Simulation summary

ωB97M-V/SMD//B3LYP-D4 predicts that aqueous Si–N bond cleavage by F⁻ at a Si(OH)-NH corner site of the Si4(NH)6 cage model of silicon nitride (other corners H-terminated) (3 additional explicit water molecules, 1 M etchant, associative pathway, not the lowest path found) (remark: this method missed its lab check; ωB97M-V's Si-N barriers are far below those from measured etch rates) has a Gibbs energy barrier at 25 °C (largest rise from the reactants or any minimum reached first) of 54.1 kJ/mol.
hybrid DFT (HSE06) gives interstitial Fe next to interstitial H in diamond cubic Si (space group Fd-3m) (net spin 2 μB at charge +1 and 3 μB at charge 0, in a metastable form at charge 0) (remark: such energies were too low in their lab check) a vertical photoionization energy (electron release from charge 0) of 0.95 eV and a vertical emission energy if radiative (hole capture at charge 0) of 0.19 eV.
RPBE//r2SCAN+rVV10 gives the etch step *RuO + *Cl → RuOCl(g) (the Ru is an adatom, and takes Cl from the terrace) on Cl-covered Ru(0001) (4.0 Cl atoms per nm² on the terrace) (cell area 1.01 nm²) (remark: not checked against measurements; a higher saddle may lie on the way; a structure isn't fully relaxed; the open-shell product is less sure) an overall barrier (largest rise from any state to a later one, desorption included) of 3.78 eV.
HSE06 on r2SCAN geometries gives an In atom (bonded to 6 O; 3.74 Å from the defect) at interstitial H (charge -1; as H on metal; nearest metals Ga at 1.6 Å, Zn at 1.8 Å, Ga at 3.0 Å, Zn at 3.2 Å and Ga at 3.3 Å) in low-density a-InGaZnO4 (ρ = 5.24 g/cm³) (remark: such values missed their lab check, which had only other elements; a learned potential made the glass; usually not the lowest form at this charge) a quadrupole coupling C_Q of ¹¹⁵In of 131 MHz.
r2SCAN + T-matrix gives Ge on C's site in 4H-SiC (space group P63mc) (4H polytype, hexagonal (h) C site, charge +1, 1 unpaired electron) (remark: not checked against measurements; the defect's scattering is probably a little low; a weak resonance can come from the cell's size; leaves out scattering by the defect's spin or reorientation; rough, as its electronic state depends on the k-points) a resonant phonon-scattering frequency of 4.9 THz.
ωB97X-D3(BJ) predicts that an intermediate of the gas-phase silylation Ir(Me-amd)(CO)2 + SiH4 → Ir(SiH3)(CO)2 + HMe-amd (singlet, whose only reacting bonds are the old Ir-N and the new Ir-Si; HMe-amd: N,N'-dimethylacetamidine, Me-amd: N,N'-dimethylacetamidinate) has an entropy at 298 K and 1 bar relative to the separated reactants of -142.8 J/(mol K), a Ir-H distance (additional bond between the two reactants) of 1.59 Å, a Ir-H Mayer bond order (additional bond between the two reactants) of 0.85 and a total Hirshfeld charge on the first reactant's atoms of 0.19 e.
DD-PBE0 on HSE06 geometries gives a defect pair of a substitutional tin impurity at the hafnium site and a hydrogen interstitial defect in monoclinic hafnium dioxide (space group P2_1/c) (charge 0, spin 1/2, about C1 symmetry, nucleus: Sn with 6 O at 2.05 to 2.34 Å, part of the defect and with the most spin) (remark: this charge is never the stable one; the isotropic part lacks core polarization) an isotropic ¹¹⁹Sn hyperfine coupling a of -25811 MHz and an axial ¹¹⁹Sn hyperfine coupling b (A∥ = a + 2b) of -69.0 MHz.
r2SCAN+rVV10 gives the reaction [C6H5N]H* + SiH3(NiPr2) → [C6H5N]SiH3* + HNiPr2 (SiH3(NiPr2) = (diisopropylamino)silane) at a full inhibitor layer of aniline (bound by aniline → C6H6N* + ½ H2; 5.4 per nm²), less one molecule per cell, on clean Cu(111) (supercell area of 1.48 nm²) (remark: an unconfirmed saddle; other bonds change too) a Bader charge of the reacting H atom at the transition state of 0.45 e and a Bader charge of the reacting Si atom at the transition state of 2.94 e.
scalar-relativistic r2SCAN gives an isolated pair of neutral K and Tl atoms (lowest electronic state found, classical scattering by the repulsive part of the potential, by centre-of-mass energy) (remark: not checked against measurements) a momentum-transfer cross section (at 100 eV) of 4.84 Å², a momentum-transfer cross section (at 300 eV) of 2.92 Å², a momentum-transfer cross section (at 1000 eV) of 1.57 Å² and a momentum-transfer cross section (at 3000 eV) of 0.814 Å².
r2SCAN+rVV10 gives cerium-doped Pca2_1 ZrO2 (6.25% of cation sites) with the dopants filling neighbouring cation planes perpendicular to the polar c axis successively (Zr30Ce2O64 periodic cell, no epitaxial constraint, relaxed lattice) a lattice constant a of 5.290 Å, a lattice constant b of 5.089 Å and a lattice constant c of 5.109 Å.
RPBE on rescaled r2SCAN geometries gives an unsupported Ø 1.28 nm nanowire with [001] axial orientation, made of moly disilicide (MoSi2) (space group I4/mmm) (75-atom Mo25Si50 repeat unit) (remark: functionals differ widely on its moments; its moments gain little, and may vanish with more k-points) a density of states at the Fermi level of 0.373 states/(eV atom).
r2SCAN+rVV10 predicts that Ta on Cd's site in wurtzite CdSe (space group P63mc) (remark: the spin is unsure) has a unpaired electrons (charge +3) of 0.0, a unpaired electrons (charge +2) of 1, a unpaired electrons (charge +1) of 2, a local moment on the Ta atom (charge +2, in its PAW sphere) of 0.66 μB and a local moment on the Ta atom (charge +1, in its PAW sphere) of 1.28 μB.
DFT (r2SCAN) predicts that a Ga atom (bonded to 5 O; 3.01 Å from the defect) at an O vacancy holding one H (charge -1; as H on metal; the missing O was bonded to 1 In and 3 Ga; nearest metals Ga at 1.5 Å, Ga at 2.1 Å, Ga at 2.1 Å, In at 2.3 Å and In at 3.5 Å) in a-InGaO (In:Ga = 1:5) (remark: such values missed their lab check; a learned potential made the glass; metals trap two of the electrons, and in HSE06 such forms are almost never as stable as charge +1) has a quadrupole coupling C_Q of ⁷¹Ga of 11.6 MHz and a field-gradient asymmetry η of 0.74.
r2SCAN+rVV10 gives Cl* on clean Ti(0001) (surface concentration 0.84E14 cm-2) (remark: the slab's magnetism is unchecked; the slab's magnetism is probably much exaggerated; some Bader basins are ill defined) a net Bader charge on the adsorbate of -0.80 e.
CCSD(T)//PBE0-D3(BJ) gives the gas-phase reaction Sr(OEt)2 → SrH(OEt) + MeCHO (remark: not checked against measurements) a reaction enthalpy at 298 K of 226.8 kJ/mol.
transition-state theory on optB88-vdW//r2SCAN+rVV10 gives the reaction Hf(NO3)4 → HfN4O12* (with its ring open) at a full inhibitor layer of acetic acid (bound by AcOH → C2H3O2* + ½ H2; 7.4 per nm²), less one molecule per cell, on clean W(110) (in-plane cell area 1.48 nm², pressure of the gas 10 Pa) (remark: not checked against measurements; a higher saddle may lie on the way; an unconfirmed saddle; the inhibitors move aside, over an unknown barrier; with estimated vibrations) a log10 of the reverse rate constant in s⁻¹ (250 °C) of 0.7 and a log10 of the reaction probability per collision (250 °C) of 0.0.
scalar-relativistic r2SCAN gives an isolated neutral Br–Rb atom pair (lowest electronic state found, positive when Rb carries the partial positive charge) a dipole moment (2.2 Å apart) of 6.48 D and a dipole moment (2.4 Å apart) of 7.73 D.
optB88-vdW//rev-vdW-DF2 predicts that the ring-opening step C6(ring, ad) → C6(chain, ad) on the Si-terminated NiSi2(111) slab (chain-C6: a chain of bare carbon atoms, ring-C6: a ring of bare carbon atoms) (remark: not checked against measurements; the surface itself rearranges) has a reaction energy (each species adsorbed separately) of -1.87 eV.
ωB97M-V with measured sublimation enthalpies and rev-vdW-DF2's formation energy of the solid predicts that the reaction 2 Ru(C6H6)(chd)(g) + 3 SiH4(g) → Ru2Si3(s) + 4 C6H6(g) + 8 H2(g) (chd: 1,3-cyclohexadiene) (remark: this method missed its lab check) has a reaction enthalpy at 298 K of -6.34 eV.
ωB97X-D3(BJ) predicts that the gas-phase oxidative addition (OA) step [Ir(acac)(CO)2] + CH3OH → [IrH(CH3O)(acac)(CO)2] (acac: acetylacetonate) has a Hirshfeld charge on the Ir in the first reactant of 0.09 e, a O-H distance (reacting bond in the second reactant) of 0.96 Å, a O-H Mayer bond order (reacting bond in the second reactant) of 0.98 and a Hirshfeld charge on the O in the second reactant of -0.26 e.
RPBE on rescaled r2SCAN geometries gives an unsupported 0.84-nm-thick nanosheet with (111) faces, made of intermetallic PtAl (space group P2_13) (thickness: 12 atomic layers, surfaces: nonequivalent, top termination: Pt, cut 0.87 Å above the next Al layer, temperature: 300 K, current direction: [1-21]) (remark: not checked against measurements) a ballistic conductance per width (Fermi level shifted by -0.2 eV) of 3.80 G₀/nm, a ballistic conductance per width (Fermi level shifted by -0.1 eV) of 3.43 G₀/nm, a ballistic conductance per width (Fermi level shifted by +0.1 eV) of 2.10 G₀/nm and a ballistic conductance per width (Fermi level shifted by +0.2 eV) of 2.49 G₀/nm.
transition-state theory on HSE06-D3(BJ)//r2SCAN+rVV10 predicts that the etch step (*O)SiF3 + SF4(g) → *OSF3 + SiF4(g) (SF4 breaking the last Si-O back bond; once the site has reacted with 2 HF) on amorphous SiO2 with a surface OH concentration of 4.1 × 10¹⁴ cm⁻² (reacting Si initially has nearest neighbors F at 1.56, 1.57 and 1.57 Å and O at 1.60 Å and loses its bond to the one at 1.60 Å, 1.45 nm² cell) (remark: r2SCAN+rVV10 missed its lab check on barriers; one patch of a glass that a learned potential made; one site of one small amorphous model; the products lie above the transition state; the surface is metastable, as it has a lower form) has a log10 of the rate of crossing the barrier in s⁻¹ (from the gas at 1 Torr, per free site, 25 °C) of -4.9, a log10 of the rate of crossing the barrier in s⁻¹ (from the gas at 1 Torr, per free site, 250 °C) of -2.7, a log10 of the rate of crossing the barrier in s⁻¹ (from the gas at 1 Torr, per free site, 600 °C) of -1.4, a log10 of the rate constant of crossing the barrier in s⁻¹ (from the adsorbed state, 25 °C) of -0.1, a log10 of the rate constant of crossing the barrier in s⁻¹ (from the adsorbed state, 250 °C) of 4.7 and a log10 of the rate constant of crossing the barrier in s⁻¹ (from the adsorbed state, 600 °C) of 7.2.
B2GP-PLYP-D3(BJ)//ωB97X-D3(BJ) gives the gas-phase dissociative electron attachment e⁻ + AlH2(NEtMe2) → AlH2⁻ + NEtMe2 (remark: not checked against measurements) a thermochemical threshold energy at 0 K of 0.24 eV.
ωB97M-V//ωB97X-D3(BJ) predicts that gaseous GeCl3(py) (name: trichloro(pyridine)germanium) (remark: not checked against measurements) has an adiabatic electron affinity (the anion is in loosely held pieces) of 3.63 eV.
HSE06 on r2SCAN+rVV10 geometries gives a freestanding (010)-oriented ZrO2 thin film 6 cation layers thick, cut from the ferroelectric orthorhombic Pca2_1 phase (polar axis along c, 3 H2O adsorbed on each surface per 27 Å² cell) (remark: this method missed its lab check; some molecules are loosely bound and turn easily; sensitive to the arrangement of H; the k-mesh can miss a band edge) an ionisation energy (from the bulk band edge, mean of both faces) of 7.17 eV.
Experimentally, VSi2 (P6222) has a work function of 3.2 eV (298 K). optB88-vdW//rev-vdW-DF2 predicts that the (11-20) surface of VSi2 (space group P6222) (outer planes as cut: V2Si2/Si2/VSi2/V2Si4 at depths of 0.0/0.1/1.2/2.3 Å) (remark: not checked against measurements) has a work function of 4.47 eV.
rev-vdW-DF2 gives adsorbed CH3CH2CH2CH on Rh(111) (remark: some starts fell apart, so it may be short-lived) a net Bader charge on the adsorbate of -0.18 e, a work function change on adsorption (one adsorbate per 1.01 nm²) of -0.62 eV and a highest harmonic wavenumber of the adsorbate of 3008 cm-1.
DFT (PBEsol) predicts that Ti-doped polar orthorhombic ZrO2 (Pca2₁) with Ti on 6.25% of cation sites ((111) thin film under 0% biaxial strain, one quasirandom Zr30Ti2O64 supercell) (remark: not checked against measurements) has a calculated band gap (counting any defect levels) of 3.04 eV.
r2SCAN+rVV10 on rev-vdW-DF2 geometries gives single bismuth adatom on suspended monolayer NbS2 (1H polytype) without defects (remark: not checked against measurements; noisy, as this method makes the sheet falsely magnetic) a barrier to pass through the sheet from where it lands of 5.56 eV.
ωB97M-V//ωB97X-D3(BJ) gives gaseous TiCl2(OtBu) (name: (tert-butoxo)dichlorotitanium) a change in the cation's energy on relaxing from the neutral's geometry of -0.36 eV.
transition-state theory on rev-vdW-DF2//r2SCAN+rVV10 predicts that the reaction SiH2Cl2(g) → SiH2Cl* + Cl* (dissociative adsorption; SiH2Cl goes to the Ge atom and Cl to the Si atom) at the two atoms of one dimer (bare Si and bare Ge) on H-precovered Si0.75Ge0.25(001)-(2×1), reaction site excepted, under −1.0% epitaxial strain to match Si (surface supercell of 2.36 nm²) (remark: r2SCAN+rVV10 missed its lab check on barriers; a barrierless path may exist; one random arrangement of the alloy) has a log10 of the rate constant of crossing the barrier in s⁻¹ (from the adsorbed state, 800 °C) of 10.8 and a log10 of the rate constant of crossing the barrier in s⁻¹ (from the adsorbed state, 1000 °C) of 10.9.
RPBE//rev-vdW-DF2 gives CH3CH(CH2)CH3 transfer from adsorbed CpAl(CH3CH(CH2)CH3)2 to the Al/Ni-terminated NiAl(110) surface to leave adsorbed CpAl(CH3CH(CH2)CH3) (remark: the saddle has no imaginary mode on a rigid slab) an energy of the transition state relative to the gas-phase reactant of 1.05 eV.